{"formula": "WFe2", "sg": "P63/mmc, no. 194", "xc": "DFT (r2SCAN)", "largest local moment [μB]": 2.66, "magnetization [T]": 1.56, "modulus of the electron spin polarization P(EF) [%]": 10, "energy of the lowest non-ferromagnetic order relative to the ferromagnetic state [meV per magnetic atom]": 43}